Compound & Space group & Case & Functional & Remark & Result \\
\hline
In1 La1 Po2 & Amm2, No. 38 & - & HSE06 hybrid DFT & - & E$_f$ -1.1 eV per atom \\
As1 Ga3 P2 & P3m1, No. 156 & substitutional Ge on the Ga site (site 4 of 6), 1 in 18 & DFT-LDA & doubtful & total spin moment per cell 0.215 Bohr magnetons; highest spin moment of any atom 0.024 Bohr magnetons \\